Simulation summary

r2SCAN gives TiFeO3 in Amm2 a formation enthalpy of -2.46 eV atom⁻¹. As measured, TiFeO3 (R-3) has a formation enthalpy of -295.55 kcal/mol, or -2.5633 eV/atom (298 K). MS2 predicts that RbLiCdF6 in P312 (remark: doubtful: it includes the strain energy of another functional's geometry) has a formation enthalpy of -1.87 eV atom⁻¹. r2SCAN gives CsAuZnTe2 in Cmme a formation enthalpy of -0.71 eV atom⁻¹. PET-OMat-S (machine-learned potential) gives TiNbSnC in P-3m1 a formation enthalpy of -0.61 eV atom⁻¹. vdW-DF2 gives TaRh2Zn in P4/mmm a formation enthalpy of -0.46 eV atom⁻¹. LDA gives YPd2P2 in P4/mmm a formation enthalpy of -0.97 eV atom⁻¹. rVV10 predicts that AuSbO4 in C2/c has a formation enthalpy of -0.78 eV atom⁻¹. PBEsol predicts that Cs3NaTe in Pm-3m has a formation enthalpy of -0.51 eV atom⁻¹. mBEEF gives BaBSe3 in P1 (remark: doubtful: it includes the strain energy of another functional's geometry) a formation enthalpy of -1.01 eV atom⁻¹. PBEsol gives NaGaSe2 in I-42d a formation enthalpy of -0.83 eV atom⁻¹. PBEsol gives vanadium disulfide in P6_3mc (remark: doubtful: it includes the strain energy of another functional's geometry) a formation enthalpy of -0.93 eV atom⁻¹. HSE06 gives Zn6S5Se in P3m1 (remark: doubtful: it includes the strain energy of another functional's geometry) a formation enthalpy of -0.92 eV atom⁻¹.